First-principles data

| formula | symmetry | method | remark | E_f [eV per atom] | experiment |
|---|---|---|---|---|---|
| YTiSn | No. 129 | LDA | - | -0.61 | - |
| NbWMo2 | No. 225 | PBE | - | -0.10 | - |
| VNb2N3 | No. 187 | PBEsol | - | -1.29 | - |
| B2PN | No. 8 | AM05 | doubtful: it includes the strain energy of another functional's geometry | -0.46 | - |
| Ca2PBr | R-3m | PET-OMat-S (machine-learned potential) | - | -1.63 | - |
| AgAl4 | No. 139 | PET-OMAD-S (machine-learned potential) | - | -0.03 | - |
| Ba2MgWSe6 | No. 225 | r2SCAN | - | -1.23 | - |
| Ti2CuAg | No. 123 | r2SCAN | - | 0.04 | - |
| ThCr2Si2-type YIr2Si2 | - | PBEsol+SOC | - | -1.11 | - |
| ordered CsI0.75Br0.25 | No. 229 | PBE | - | -2.00 | - |
| LaScO3 | P-6m2 | vdW-DF-C09 | - | -3.40 | - |
| TiMoC | No. 119 | PBE | - | -0.43 | - |
| Ti2CuAl | P3m1 | r²SCAN+SOC | - | -0.10 | - |
| ordered InP0.5As0.5 | No. 166 | PET-OMat-S (machine-learned potential) | - | -0.01 | - |
| Mg2SiGeO6 | R3 | PBEsol | - | -2.56 | - |
| SiC | Cmmm | SevenNet-0 (machine-learned potential) | doubtful: it includes the strain energy of another functional's geometry | 0.25 | SiC (cubic, F-43m): formation enthalpy -66.9 kJ/mol (298 K) |
| YB6 | No. 221 | PBE | - | -0.40 | - |
| Al3Sb2As | No. 119 | PBEsol | - | -0.19 | - |
| Ir3Rh | No. 221 | PET-OMAD-S (machine-learned potential) | - | -0.01 | - |
| C15 ZrZn2 | - | PET-OMat-S (machine-learned potential) | - | -0.30 | formation enthalpy -148 kJ/mol (298 K) |
| Cu3AgI4 | No. 215 | vdW-DF | - | -0.41 | - |
| LiAlSi | P4/nmm | PBEsol | - | -0.15 | - |
| Ga2YN3 | P3m1 | PBEsol | - | -0.76 | - |
| TiAgCuW | No. 99 | MACE-MPA-0 (machine-learned potential) | - | 0.12 | - |